Calculated properties

crystal	space group	functional	remark	magnetic moment per atom [μB/atom]
tetragonal Cu2ZrO4	I41/a	r2SCAN meta-GGA	-	0.0
orthorhombic MnC6O2N10H8	Aea2	r²SCAN+rVV10	-	0.0
ScGe2	Cmcm	r2SCAN meta-GGA	-	0.0
orthorhombic Sr2Bi2O7	Imma	r2SCAN meta-GGA	-	0.0
monoclinic tridymite (SiO2)	Cc	PBE0	-	0.0
Sr3SnO4	Cm	r2SCAN meta-GGA	-	0.0
orthorhombic Al2SnSi2	Pmm2	r2SCAN meta-GGA	-	0.0
ZrVZn	P4mm	r2SCAN meta-GGA	-	0.0
monoclinic Ni3AgAs3	C2/m	r²SCAN+rVV10	-	0.0
trigonal YBiIrSe5	P-3m1	r²SCAN+rVV10	-	0.0
monoclinic Nd2CoMnO6	C2/c	r²SCAN+U	4f moments left out	0.6
Sr3NiZn2Sb4	Pma2	r2SCAN meta-GGA	-	0.0
monoclinic U2TiC2	Pm	r2SCAN meta-GGA	-	0.1
monoclinic ZnAl2S4	P21	r²SCANh	-	0.0
FePb2Sb	C2/m	r²SCAN+rVV10	the magnetic order is undecided	0.7
monoclinic Y2Mn3Ru3Al2B2	Cm	r2SCAN meta-GGA	-	0.0
Sc3Co3InGe2	P-62m	r2SCAN meta-GGA	the magnetic order is undecided	0.0
rhombohedral AlRhS3	R3c	r²SCAN+rVV10	-	0.0
rhombohedral Al3TiO6	R32	r2SCAN meta-GGA	-	0.0
monoclinic LaHfTaO6	P21/c	r²SCAN+rVV10	-	0.0
monoclinic YScMnNiIr	Cc	r2SCAN meta-GGA	-	0.0
monoclinic ZrV2O5	P21/c	HSE06 hybrid DFT	-	0.0
trigonal BC3N	P3m1	r2SCAN meta-GGA	-	0.0
rhombohedral Ni4Pd	R-3m	r²SCAN+rVV10	-	0.7